First-principles data

According to PET-MAD-S 1.6 (machine-learned potential), AlGaInN₃ in Cm has a bulk modulus of 179 GPa.

At the DFT (r2SCAN) level, Fe5PtNi4 in P4/mmm shows a net magnetic moment of 1.75 μB/atom.

According to DFT (PBEsol), Zr₂PbMgS₆ in Pmm2 (+1% biaxial strain in the (100) plane, other dimensions held) has a mean distance to the nearest neighbour of 2.444 Å, a shortest distance from Zr to its first shell of neighbours of 2.320 Å and a longest distance from Zr to its first shell of neighbours of 2.725 Å.

At the r²SCAN+D3(BJ) level, ordered InTe₀.₂₅Se₀.₂₅S₀.₅ in P3m1 shows an elastic constant C13 of 11.95 GPa, an elastic constant C33 of 30.79 GPa, an elastic constant C44 of 9.71 GPa and a Poisson's ratio (Hill average) of 0.260.

According to GFN1-xTB (tight binding), Ti2VCN2 in C2/m (C2/m order) has a bulk modulus of 236 GPa.

According to GLLB-SC, cubic perovskite lead metastannate (on the lattice of CaSnO3) has a mean electron effective mass of 0.31 m_e.

At the GW (G0W0@PBE) level, HgTe in P3221 shows a theoretical band gap of 0.72 eV. Experiment gives HgTe (zincblende, F-43m) a band gap of 0.0 eV (298 K, zero-gap, direct).

At the DFT (r2SCAN) level, ZnNi₂Si in Fm3̄m shows a theoretical band gap of 0.00 eV.

At the PET-OMat-S (machine-learned potential) level, Ga₈Pb₃ in Immm (remark: without LO-TO splitting) shows a highest zone-center phonon frequency of 220 cm-1.

According to DFT (PBEsol), ordered Sn₀.₅Si₀.₅O₂ in P2₁/c (at 7.5 GPa) has a longest distance from Si to its first shell of neighbours of 1.852 Å and a change in volume of -3.151 %.

According to DFT (PBE), cadmium chromium selenide spinel (-1% uniaxial strain along [111]) has a net magnetic moment of 0.86 μB/atom. In experiments on CdCr2Se4 (spinel, Fd-3m), the saturation moment per atom is 0.849 μB (single crystal, 4.2 K, flux grown).

At the PBE+D3 level, potassium magnesium hydride in Pm3̄m shows a lowest optical phonon at the zone centre (negative if imaginary) of 174.9 cm⁻¹.

According to HSE06@PBE, monoclinic potassium hexabromostannate (-1.5% biaxial strain in the (001) plane) has a theoretical smallest direct gap of 2.843 eV.

At the HSE06@PBE level, GaAlN2 in P3m1 shows a theoretical smallest direct gap of 4.071 eV.

At the DFT (PBEsol) level, an isolated sheet of VRe₂S₄Se₂ shows a mean distance to the nearest neighbour of 2.372 Å, a height between the outermost atoms of 3.221 Å, a lattice constant a of 3.130 Å, a lattice constant b of 16.66 Å and a mean distance from the Re site to its 6 nearest neighbours of 2.411 Å.

At the DFT (LDA) level, AlGa₅P₃As₃ in Cm (remark: doubtful: it includes the strain energy of another functional's geometry) shows a formation energy of -0.39 eV/atom.

At the DFT (PBEsol) level, ordered PbZr₀.₅Ti₀.₅O₃ in P4mm (-3% biaxial strain in the (001) plane) shows a volume of 13.6 Å³/atom.

According to DFT (PBEsol), Cd3HgTe4 in P-43m (at 4 GPa) has a volume of 31.8 Å³/atom.

At the PBE+U level, VCuAgF₆ in P4₂nm shows a lattice constant a of 4.975 Å and a lattice constant c of 9.970 Å.

According to DFT (r2SCAN), Hg₃Se₂Te in P6₃mc has a volume of 31.7 Å³/atom.

According to DFT (PBE), ordered AlP₀.₂As₀.₄Sb₀.₄ in R3m has a formation energy of -0.35 eV/atom.

At the DFT (PBEsol) level, Ga₂Sc₂SiO₈ in C2/m shows a mean distance from the Sc site to its 6 nearest neighbours of 2.097 Å.

According to DFT (PBEsol), SnAg in P4/mmm has a density of 9.031 g/cm³, a mean distance to the nearest neighbour of 3.060 Å, a lattice constant a of 3.151 Å, a lattice constant c of 4.195 Å and a mean distance from the Sn site to its 12 nearest neighbours of 3.091 Å.

According to PET-MAD-S 1.6 (machine-learned potential), Zr₂PbBaO₆ in Pmm2 (+1% biaxial strain in the (001) plane) has an energy relative to the unstrained cell of 2.566 meV/atom and a mean in-plane stress, positive in tension of 2.758 GPa.